Simulation summary

With DFT-PBE, we obtain for LiMg7Sn4 (P-43m) a theoretical E$_{g}$ of 0.00 eV.
Calculations on Cs$_{3}$AgC$_{4}$ (No. 119) with DFT-PBEsol yield a theoretical E$_{g}$ of 2.44 eV.